First-principles data

Task: estimate the r2SCAN+rVV10 result for AgBaGdTe3 [Cmcm, No. 63] (remark: the magnetic order is undecided).
Answer: net magnetic moment 0.0 μB/atom